Calculations on HfSi3C4 (space group P-43m) (Imm2 order with 50% unlike pairs) with GW (G0W0 from r2SCAN) yield an onset of strong absorption (10 per μm) of 3.356 eV, a reflectance at 589 nm of 26.71 %, a refractive index at 589 nm of 3.139, an extinction coefficient at 589 nm of 0.000, a refractive index at 193 nm of 2.879 and an extinction coefficient at 193 nm of 1.916.
With LC-ωPBE, we obtain for intermetallic Zr2RuNiBi2 (space group I-42d) a bulk modulus of 158 GPa.